## amorphous InGaZnO₄ generated with a cooling rate of 270 K/ps, O atom (bonded to 2 In, 1 Ga and 1 Zn; 3.54 Å from the defect) at an O vacancy (charge 0; the missing O was bonded to 2 In and 1 Ga; nearest metals In at 1.7 Å, In at 1.8 Å, Ga at 2.4 Å, Ga at 3.5 Å and In at 3.7 Å)
HSE06 on r2SCAN geometries results
remark: such values missed their lab check; a learned potential made the glass; includes a lasting rearrangement of the glass
¹⁷O C_Q: 2.69 MHz